Simulation summary

Pd9Zr3Rb2P7 (space group P-6) by r2SCAN+rVV10 => mass per unit volume 7.57 g/cm3, decomposition energy (negative if stable) 59 meV/atom, cohesive energy (E_coh) 4.81 eV/atom, total density of states (TDOS) at E_F 0.47 per eV per atom
HfOSe (space group P4/nmm) by r2SCAN+rVV10 => volume 14.6 Å3/atom
CoLaSi3(10-4) surface (space group C2/m), treated as non-magnetic by r2SCAN meta-GGA => vacuum work function 3.80 eV
Bi4InZr3Cs (space group P6/mmm) by r2SCAN+rVV10 => mass per unit volume 7.45 g/cm3, decomposition energy (negative if stable) 185 meV/atom, cohesive energy (E_coh) 3.82 eV/atom, total density of states (TDOS) at E_F 0.62 per eV per atom
Sn3O2Br2 (space group C2/m) by r2SCAN+rVV10 => formation energy per atom -1.14 eV/atom
Cs8HO3 (space group R-3m) by r2SCAN+rVV10 => volume 45.1 Å3/atom
monoclinic WO2 (space group P21/c), (11-2) surface by r2SCAN+U => surface energy per unit area 1.91 J/m²
Ga8Te3S5 (space group R3m) by HSE06 hybrid DFT => calculated electronic band gap 1.58 eV
β-NaFeO2-type magnesium silicon nitride by r2SCAN+rVV10 => mass per unit volume 3.16 g/cm3, decomposition energy (negative if stable) -215 meV/atom, cohesive energy (E_coh) 5.48 eV/atom [measured: density = 3.12 g/cm³ (X-ray density, X-ray powder diffraction)]
Bi3Sr3Ba4KTe3 (space group R3) by HSE06 hybrid DFT => calculated smallest valence-to-conduction band separation at the same k-point 1.66 eV, calculated band gap with SOC 1.20 eV
LaTh2ON3 (space group Pnma) by HSE06 hybrid DFT => calculated smallest valence-to-conduction band separation at the same k-point 2.18 eV, calculated band gap with SOC 1.67 eV
anti-Ruddlesden-Popper Sr4Sb2O(001) surface (space group I4/mmm) by r2SCAN meta-GGA => surface energy per unit area 0.42 J/m²
SnAl2CdN4 (space group Pc) by a fit to the RPA's screening (on r2SCAN's bands) => inverse screening radius 1.37 Å⁻¹
Ta4Ir4LaSr3Ba4O24 (space group P-43m) by r2SCAN meta-GGA => magnetic moment per atom 0.00 μB per atom
diindium pentatelluride (space group I4/m) by HSE06 hybrid DFT => calculated electronic band gap 1.52 eV
Rb2Ge2SiO7 (space group Cc) by r2SCAN+rVV10 => volume 15.8 Å3/atom
GaGeAsO6 (space group P42nm) by r2SCAN meta-GGA => shear elastic modulus 137 GPa, modulus of elasticity in tension 345 GPa
Cs8N21OH (space group Pmm2) by HSE06 hybrid DFT => calculated band gap with SOC 4.72 eV
Cs2Nb5O8 (space group P4/mmm) by r2SCAN meta-GGA => shear elastic modulus 65 GPa, modulus of elasticity in tension 158 GPa
MgSc2Zr2N5 (space group I4/mmm), (001) surface by DFT (PBEsol) => vacuum work function 2.53 eV
GaFe3Ta2As (space group R3m) by r2SCAN meta-GGA => r2SCAN electronic dielectric constant 28.67
GaNi2Co3(22-1) surface (space group C2/m) by r2SCAN meta-GGA => surface energy per unit area 1.92 J/m²
Cd4Mg11Tl2Te16(021) surface (space group Cm) by r2SCAN meta-GGA => surface energy per unit area 0.26 J/m²
GdCa6NaF16 (space group P-6m2), gap: HSE06, wavelength: 589, thickness: 500 by r2SCAN with independent particles and HSE06's gap, at long wavelengths => independent-particle refractive index in the long-wavelength limit 1.50, zero-frequency birefringence at the independent-particle level 0.037